Simulation summary

r²SCAN+U gives cubic Co<sub>3</sub>O<sub>4</sub> (T = 300 K) a 50% thermal conductivity accumulation frequency of 99 cm^-1 and a 90% thermal conductivity accumulation frequency of 260 cm^-1.
r²SCAN+U predicts that Co<sub>2</sub>AgF<sub>6</sub> (space group P-1, No. 2) (T = 300 K) has a 50% thermal conductivity accumulation frequency of 61 cm^-1 and a 90% thermal conductivity accumulation frequency of 199 cm^-1.
r²SCAN+rVV10 gives InScBa<sub>2</sub>S<sub>5</sub> (space group Cmc2<sub>1</sub>, No. 36) (T = 600 K) a 50% thermal conductivity accumulation frequency of 39 cm^-1 and a 90% thermal conductivity accumulation frequency of 114 cm^-1.
r2SCAN predicts that L10 AlMn (T = 600 K) has a 50% thermal conductivity accumulation frequency of 148 cm^-1 and a 90% thermal conductivity accumulation frequency of 268 cm^-1.